First-principles data

* bare C54-TiSi2(001), Br atom (bonded to H, and to Ti of the surface) of intact adsorbed HBr, coverage 0.64 per nm²: r²SCAN+rVV10 (remark: the thin slab distorts; the surface is metastable, as it has a lower form; at best metastable, as a reacted form is lower) bond length Br-H 1.44 Å, bond length Br-Ti (to the surface) 2.76 Å, height above the adsorbate-free surface's top heavy atom 2.7 Å